compound & system & method & remark & ratio of the out-of-plane polarization in the middle of the film to that of the bulk [%] \\
\hline
Mo(110)/wz-Al$_{0.67}$Sc$_{0.33}$N(0001)/Mo(110) heterostructure under short-circuit conditions & 8 cation planes thick, ordered alloy with zigzag chains of the rarer cation, bcc Mo strained to fit the film, single domain, with 1/3 F added for each outermost cation at its top interface, polarized away from the top interface & r2SCAN+rVV10 & not checked against measurements; an interface reacted & 101 \\
Au(001)/P4mm-PbZr$_{0.5}$Ti$_{0.5}$O$_3$(001)/Au(001) junction in short circuit & 16 cation planes thick, ending in (Zr,Ti)O2 below and PbO above, ordered alloy, fcc Au strained to fit the film, abrupt single-domain model, polarized toward the top interface & r2SCAN+rVV10 & not checked against measurements & 89 \\